Crystal, System, Functional, Remark, Result
amorphous Al2O3 film surface with an areal OH density of 7.2/nm², "reaction O-H* + HfCp2Cl2 → O-Hf(C5H5)2Cl* + HCl (HfCp2Cl2 = dichlorobis(cyclopentadienyl)hafnium), 1.11 nm² supercell", HSE06-D3(BJ)//r²SCAN+rVV10, not checked against measurements; one patch of a glass that a learned potential made; the slab has a lower form, "reaction energy to the adsorbed products, relative to the separated reactants -1.02 eV; energy of the separated products relative to the separated reactants -0.72 eV; energy of desorption of the volatile product 0.30 eV"
Rh(111) with 1.0×10¹⁴ F/cm² on its terrace, "etch step *RhF + *F → RhF2(g) (the Rh is an adatom, and takes F from the terrace), 0.99 nm² surface cell", r²SCAN+rVV10, not checked against measurements; r2SCAN+rVV10's magnetism here may be an artefact, "reaction energy to the adsorbed products, before desorption -0.37 eV"
the reaction CHCHCCH2O* + O* → CCHCCH2O* + OH* on Ru(10-11), -, rev-vdW-DF2, not checked against measurements, "reaction energy relative to isolated adsorbed species, without coadsorbate interactions 0.46 eV"
"H loss from cyclo[CH(CH2CH3)CH2CH2CH2CH2CH2]* to the surface, giving cyclo[C(CH2CH3)CH2CH2CH2CH2CH2]* + H*, on Mo(321)", -, RPBE//rev-vdW-DF2, not checked against measurements, "reaction energy relative to isolated adsorbed species, without coadsorbate interactions -0.27 eV"
clean C54-TiSi2(001) surface, "reaction Ru(acac)2(CO)2 → Ru(acac)2(CO)* + CO* (with further changes of bonds; Ru(acac)2(CO)2 = bis(acetylacetonato)dicarbonylruthenium), 1.57 nm² supercell", optB88-vdW//r²SCAN+rVV10, not checked against measurements; other bonds change too; the slab has a lower form, "reaction energy to the adsorbed products, relative to the separated reactants -3.11 eV"
dissociation of adsorbed CHNH2 to adsorbed NH2 and CH on Si-terminated HfSi(210) (lattice constants b < c < a), -, RPBE//rev-vdW-DF2, not checked against measurements, "reaction energy relative to isolated adsorbed species, without coadsorbate interactions -0.24 eV"
amorphous SiO2 film surface with an areal OH density of 4.1/nm², "reaction [CHO2]* + Ru(EtCp)2 → EtCp* + [CHO2]Ru(EtCp) (Ru(EtCp)2 = bis(ethylcyclopentadienyl)ruthenium) at a full inhibitor layer of HCOOH (bound by HCOOH + OH* → CHO2* + H2O; 4.1 per nm²), 1.45 nm² supercell", rev-vdW-DF2//r²SCAN+rVV10, not checked against measurements; one patch of a glass that a learned potential made; the slab has a lower form, "reaction energy to the adsorbed products, relative to the separated reactants 1.40 eV; energy of the separated products relative to the separated reactants 2.46 eV"
clean Cu(111) surface, "reaction Ru(tmm)(CO)3 → Ru(tmm)(CO)2* + CO* (Ru(tmm)(CO)3 = tricarbonyl(trimethylenemethane)ruthenium) at a full inhibitor layer of methanesulfonic acid (bound by MeSO3H → CH3SO3* + ½ H2; 5.4 per nm²), less one molecule per cell,, 1.48 nm² supercell", optB88-vdW//r²SCAN+rVV10, "not checked against measurements; the inhibitors move aside, over an unknown barrier; the reference layer relaxed to a lower form", "reaction energy to the adsorbed products, relative to the separated reactants 0.33 eV"
"Si0.5Ge0.5(100)-(2×1), with one F on each dimer atom", "etch step (*Ge)2(*GeF)SiF + H(g) → (*Ge)(*GeF)SiHF + *Ge• (H• breaking the Si-Ge back bond, from the Si side), at a site with one Si that starts bonded to F at 1.59, Ge at 2.38, Ge at 2.38 and Ge at 2.46 Å, whose 2.38 Å bond breaks, 1.22 nm² cell", HSE06-D3(BJ)//r²SCAN+rVV10 with a ωB97M-V cluster correction, not checked against measurements; one random arrangement of the alloy, reaction energy from separated reactants to product -1.33 eV
reaction Ir(cyclo[CCHCHCHCH])* → Ir* + cyclo[CCHCHCHCH]* on Si-terminated IrSi(011) (axes b < a < c), -, RPBE//rev-vdW-DF2, this method puts whole depositions too far uphill, "reaction energy relative to isolated adsorbed species, without coadsorbate interactions 1.18 eV"
the reaction CHCCH* → CHC* + CH* on W(110), -, RPBE//rev-vdW-DF2, not checked against measurements, "reaction energy relative to isolated adsorbed species, without coadsorbate interactions -1.24 eV"
hydroxylated m-ZrO2(-111) with 4.5 bridging OH/nm², "reaction C4H12NOSi* + H2 → C4H13NOSi + H* at a full inhibitor layer of bis(dimethylamino)dimethylsilane (bound by SiMe2(NMe2)2 + H* → SiC4H12N* + C2H7N; 2.3 per nm²), 1.33 nm² supercell", HSE06-D3(BJ)//r²SCAN+rVV10, r2SCAN+rVV10 missed its lab check on layers' densities and losses; other bonds change too, energy of the separated products relative to the separated reactants 2.87 eV; energy of desorption of the volatile product 1.43 eV
CH2CCHCCH* → CHCCHCCH* + H* on Al/Ir-terminated IrAl(110), -, r²SCAN+rVV10//rev-vdW-DF2, not checked against measurements, "reaction energy relative to isolated adsorbed species, without coadsorbate interactions -0.15 eV"
the reaction MoF6* + H* → MoF5* + HF* on Si-terminated hexagonal MoSi2(10-11), -, RPBE//rev-vdW-DF2, this method puts whole depositions too far uphill; the surface itself rearranges, "reaction energy relative to isolated adsorbed species, without coadsorbate interactions 0.72 eV"
reaction CH3C(CH2)CH2* → tmm* + H* on N-terminated ε-TaN(10-11), tmm: trimethylenemethane, optB88-vdW//rev-vdW-DF2, not checked against measurements, "reaction energy relative to isolated adsorbed species, without coadsorbate interactions -0.86 eV"
CCHCH2CHC(ads) → CCHCHCHC(ads) + H(ads) on the Ir(111) surface, -, r²SCAN+rVV10//rev-vdW-DF2, not checked against measurements, "reaction energy relative to isolated adsorbed species, without coadsorbate interactions 0.12 eV"
"decomposition SiF3I* → SiF2I* + F* over MnP-structured RhSi (011), Si termination, axes b < a < c", -, r²SCAN+rVV10//rev-vdW-DF2, not checked against measurements, "reaction energy relative to isolated adsorbed species, without coadsorbate interactions -1.36 eV"
"amorphous Si2N2O with 1.7 NH2, 3.4 OH and 3.4 NH per nm²", "reaction N-H* + PH3 → N-PH2* + H2, 1.18 nm² cell", ωB97M-V//r²SCAN+rVV10, not checked against measurements; its edge-sharing tetrahedra may be unusually reactive; one patch of a glass that a learned potential made; the slab has a lower form, "reaction energy to the adsorbed products, relative to the separated reactants 0.20 eV; energy of the separated products relative to the separated reactants 0.27 eV; energy of desorption of the volatile product 0.08 eV"
the reaction Ti(CH3CH(CH3)O)N* → Ti(CH3CH(CH3)O)* + N* on N/Ti-terminated TiN(100), -, optB88-vdW//rev-vdW-DF2, this method puts whole depositions too far uphill, "reaction energy relative to isolated adsorbed species, without coadsorbate interactions 3.01 eV"
elementary step Al(CH3)2ClI* + TiI3* → Ti(CH3)I3* + Al(CH3)ClI* on Al-terminated Al3Ti(110), -, optB88-vdW//rev-vdW-DF2, this method puts whole depositions too far uphill, "reaction energy relative to isolated adsorbed species, without coadsorbate interactions -0.29 eV"
formation of cyclo[CH(SiCl2)CHCHCHCH]* and Cl* from cyclo[CH(SiCl3)CHCHCHCH]* on the Sc/Si-terminated ScSi(010) slab (bulk axes c < a < b), -, optB88-vdW//rev-vdW-DF2, not checked against measurements; the program warned about an electronic state, "reaction energy relative to isolated adsorbed species, without coadsorbate interactions -2.45 eV"
amorphous Si3N4, "reaction Si-N + NH3 → Si-NH2 + H-N of one molecule with one Si-N bond, mean over 3 typical bonds", rev-vdW-DF2 on r²SCAN+rVV10 geometries, the same calculation in r2SCAN+rVV10 missed its lab check on reaction energies; a learned potential made the glass; many such bonds gave no path; at some sites the attacked bond doesn't fully break, "energy change on reaction, starting from the free gas and the gas-free glass (negative when favoured) 1.88 eV"
"H-containing amorphous SiBCN (8 at.% H, simulated as Si28B24N54C8H10)", "reaction Si-C + NH3 → Si-NH2 + H-C of one molecule with one Si-C bond, search over bonds of this kind, lowest result", r²SCAN on r²SCAN+rVV10 geometries, the same calculation in r2SCAN+rVV10 missed its lab check on reaction energies; the glass is a bond-switching model; this glass's gap and easiest reactions may be those of defects; the attacked bond doesn't fully break, "energy change on reaction, starting from the free gas and the gas-free glass (negative when favoured) -2.28 eV"
bond scission in adsorbed C2H4 to give 2 CH2* on the Al/Sc-terminated surface of Al3Sc(111), -, optB88-vdW//rev-vdW-DF2, not checked against measurements, "reaction energy relative to isolated adsorbed species, without coadsorbate interactions -0.63 eV"